Formula; Symmetry; System; Theory; Result
rhombohedral KNbO₃; -; -; HSE06 hybrid DFT; "computed least direct gap 4.63 eV; computed band gap with spin-orbit coupling 3.65 eV"
Rb₂Na; P6₃/mmc, hexagonal; (0001) facet; r²SCAN+rVV10; work function 2.32 eV
HfNi₂Si₂; I4/mmm, tetragonal; (103) facet, spin-unpolarized; r2SCAN meta-GGA; work function 4.50 eV
MgAl2Sb4I8; P-3m1; -; HSE06 hybrid DFT; computed least direct gap 1.23 eV